Calculated properties

Calculations on SnSi4 (I-4m2) with r2SCAN yield a calculated Eg^dir of 0.382 eV. Calculations on MnYCsCl6 (P-31c, No. 163) with PET-OMat-S (machine-learned potential) yield a G_VRH of 5.83 GPa, an E_Hill of 15.34 GPa, a highest phonon frequency at q = 0 for the cell used in the calculation of 285.9 1/cm, an energy relative to the ordered P312 structure of -0.076 meV/atom, a Poisson's ratio (Hill) of 0.316 and a longitudinal acoustic velocity (polycrystalline average) of 2.895 km/s.